compound & symmetry & case & functional & remark & workfunction [eV] & measured \\
\hline
Be3Ni & I4/mmm, No. 139 & (100) face, 7.8 Å film & r2SCAN & - & 4.59 & - \\
NiPdSi & Amm2, No. 38 & (010) face, 22.5 Å film & r2SCAN & - & 4.89 & - \\
MoPb2 & P6_422, No. 181 & (0001) face, 10.1 Å film & HSE06 & - & 3.73 & - \\
FeNi & C2/m, No. 12 & (001) face, 12.8 Å film & r2SCAN & - & 4.16 & - \\
Ge3NiPt5Si & Amm2, No. 38 & (010) face, 6.9 Å film & r2SCAN & - & 4.93 & - \\
hexagonal Si2Ta & - & (0001) face, 10.9 Å film & r2SCAN+rVV10 & - & 4.23 & Si2Ta (P6222): work function 4.71 eV (298 K) \\
BaGa4Sn & P3m1, No. 156 & (11-20) face, 7.1 Å film & r2SCAN & doubtful & 3.24 & - \\
FeB-type TiSi & Pnma & (001) surface, 10.0 Å film & WC & - & 4.11 & - \\